r2SCAN+rVV10 predicts that a surface N atom (bonded to 3 Ga, and to Si of the adsorbate; level with the adsorbate-free surface's top heavy atom; one of 2 alike) beside reacted trisilylamine (split into H7NSi3 (on N) and 2 × H (on Ga)) on clean GaN(10-10) (coverage 1.01 per nm²) (remark: other products may be lower) has a min. N-Ga bond distance of 1.95 Å, a longest N–Ga bond length of 2.05 Å and a surface–adsorbate N–Si bond length of 1.72 Å.